We ran HSE06@PBE on the (100) surface plane of Al2 As2 Ga1 P1 (Imm2, #44) (7.9-Å-thick slab) and found that its electron affinity is 3.93 eV.
When Ge7 S1 Si8 (Cm, #8) (dopants close together) is calculated with GGA-PBEsol, the shortest S–S distance is 3.274 Å.